We ran r²SCAN+D4 on tetragonal gadolinium lithium fluoride in I41/a, #88 and found that its lattice parameter a is 5.192 Å and its lattice parameter c is 10.946 Å.
We ran r²SCAN+D3 on B2 YAg and found that its lattice parameter a is 3.601 Å. Experiment gives it a = 3.62 Å (CsCl type, 298 K).